SbAsF$_{8}$ [P1, #1] | r²SCAN+D4 | calculated band gap 4.87 eV
Co$_{3}$V$_{3}$O$_{8}$ [R$\bar{3}$m, #166] | DFT-r2SCAN | volume 10.3 Å³ per atom
LaSbO$_{4}$ [P2/c, #13] | DFT-r2SCAN | bulk modulus 130 GPa
TiVBr$_{2}$Cl$_{2}$ [P2/c, #13] | r²SCAN+U+rVV10 | largest atomic moment 2.47 μB | magnetisation 0.00 T | lead of parallel spins over the best other order -130 meV per magnetic atom
BaThO$_{3}$ [Pnma, #62] | DFT-r2SCAN | energy of formation -3.50 eV per atom
Na$_{2}$ThSnSe$_{4}$ [P2/m, #10] | r²SCAN+rVV10 | volume 27.0 Å³ per atom
LuBiCl6 [P-6] | r²SCAN+rVV10 | density 5.14 g/cm³ | energy above competing phases 34 meV/atom | cohesive energy 3.76 eV/atom
Be$_{3}$ZrS$_{4}$ [P3m1, #156] | DFT-r2SCAN | energy of formation -1.25 eV per atom
Na4NiO4 [P-1] | DFT-r2SCAN | net moment 0.44 μB per atom
VH$_{2}$P$_{3}$O$_{10}$ [P2$_{1}$/c, #14] | r²SCAN+U | calculated least direct gap 1.67 eV
Li$_{4}$Cd$_{6}$Se$_{5}$S$_{3}$ [P$\bar{4}$m2, #115] | DFT-r2SCAN | volume 24.0 Å³ per atom
LiBePO$_{4}$ [I$\bar{4}$, #82] | DFT-HSE06 | calculated least direct gap 9.08 eV
SrLu2O4 [Cmcm], start: r²SCAN | GW (G0W0 from r²SCAN) | calculated band gap 5.29 eV
AlOCl [Pmmn, #59] | DFT-r2SCAN | density 2.84 g/cm³ | energy above competing phases -1 meV/atom | cohesive energy 5.20 eV/atom [experimental value: density = 2.6 g/cm³ (powder, X-ray density, X-ray diffraction)]
ZrO2 [P42/nmc] | r²SCAN+rVV10 | net moment 0.00 μB per atom
BaEuSc$_{2}$O$_{5}$ [P4/mmm, #123] | DFT-PBE | calculated band gap 0.00 eV
SbIBr₂Cl₈ [P-1] | r²SCAN+D4 | net moment 0.00 μB per atom
LiGaSn [F$\bar{4}$3m, #216] | DFT-PBE | density 4.79 g/cm³ | energy above competing phases 30 meV/atom | cohesive energy 2.68 eV/atom | states at Fermi level 0.07 per eV per atom
ThTiO$_{4}$ [I4$_{1}$/a, #88] | DFT-HSE06 | net moment 0.00 μB per atom
Nb$_{4}$TcSi [P4/mcc, #124] | DFT-r2SCAN | density 8.11 g/cm³ | cohesive energy 6.33 eV/atom | states at Fermi level 1.03 per eV per atom
SrCrO2 [Amm2] | r²SCAN+U | energy of formation -2.51 eV per atom
MnNiPdZn$_{2}$ [P2/m, #10] | DFT-r2SCAN | largest atomic moment 3.91 μB | magnetisation 0.68 T | size of the spin polarisation at Fermi level 15 % | lead of parallel spins over the best other order 48 meV per magnetic atom
Ruddlesden–Popper Ba$_{3}$Sn$_{2}$O$_{7}$ | HSEsol | volume 14.9 Å³ per atom
La$_{6}$Mn$_{4}$P$_{4}$O$_{7}$ [P$\bar{4}$m2, #115] | DFT-HSE06 | volume 18.6 Å³ per atom
FeICl$_{2}$ [C2, #5] | DFT-PBE | energy of formation -0.60 eV per atom
vacancy-ordered double perovskite TiRb<sub>2</sub>I<sub>6</sub> | r²SCAN+rVV10 | Debye mean of the sound speeds 1.38 km/s | highest sound speed in any direction 2.54 km/s | lowest sound speed in any direction 0.94 km/s | acoustic impedance of a polycrystal 10.6 MRayl | least lattice thermal conductivity at 300 K by Cahill's model 0.23 W/(m K)
BaFeSi$_{2}$O$_{6}$ [I4/mmm, #139] | r²SCAN+rVV10 | density 4.11 g/cm³ | energy above competing phases 36 meV/atom | cohesive energy 6.22 eV/atom
EuCdBr$_{4}$ [P2/m, #10] | r²SCAN+U, with Eu²⁺ and U = 5 eV | band gap with the 4f electrons by r2SCAN+U 2.16 eV
K<sub>2</sub>RbBr<sub>3</sub> [I4/mmm] | r²SCAN+rVV10 | bulk modulus 17 GPa
Na4FeAu3O8 [C2/m] | r²SCAN+U | energy of formation -1.11 eV per atom
Ba3Ga4Si2 [P-62m] | DFT-r2SCAN | density 5.02 g/cm³ | energy above competing phases -4 meV/atom | cohesive energy 3.56 eV/atom | states at Fermi level 0.46 per eV per atom
Te2S [C2] | r²SCAN+rVV10 | energy of formation 0.02 eV per atom